## amorphous SiO2 with 4.1 F per nm², etch step (*O)2SiF2 + CF4(g) → (*O)SiF3 + *OCF3 (CF4 breaking the Si-O back bond; once the site has reacted with 1 HF), at the Si that starts bonded to F at 1.56, F at 1.57, O at 1.60 and O at 1.60 Å, whose 1.60 Å bond breaks, 1.45 nm² cell
transition-state theory on HSE06-D3(BJ)//r2SCAN+rVV10 with a ωB97M-V cluster correction results
remark: r2SCAN+rVV10 missed its lab check on barriers; one patch of a glass that a learned potential made; one site of one small amorphous model; the surface is metastable, as it has a lower form
log₁₀ of the barrier-crossing rate (s⁻¹ per free site) from the gas phase at 25 °C and 1 Torr: -51.9
log₁₀ of the barrier-crossing rate (s⁻¹ per free site) from the gas phase at 250 °C and 1 Torr: -28.8
log₁₀ of the barrier-crossing rate (s⁻¹ per free site) from the gas phase at 600 °C and 1 Torr: -16.4
log10(k/s⁻¹) for barrier crossing from the adsorbed state at 25 °C: -44.1
log10(k/s⁻¹) for barrier crossing from the adsorbed state at 250 °C: -20.1